First-principles data

formula  case  method  remark  change in slab spin moment due to the molecular overlayer (ferromagnetic state) [μB per molecule]
(0001) face of bare cobalt  ordered monolayer of the thiol C12H26S (R-SH → RS* + ½ H2, R = dodecyl), coverage 3.81 molecules nm⁻², 1 per surface cell  r²SCAN+rVV10 on rev-vdW-DF2 geometries  not checked against measurements; uncertain by about 0.2 μB  0.1
(111) face of bare nickel  ordered monolayer of the carboxylic acid C13H23F3O2 (R-COOH → RCOO* + ½ H2, R = 12,12,12-trifluorododecyl), coverage 4.81 molecules nm⁻², 1 per surface cell  BEEF-vdW on rev-vdW-DF2 geometries  not checked against measurements; uncertain by about 0.2 μB  0.2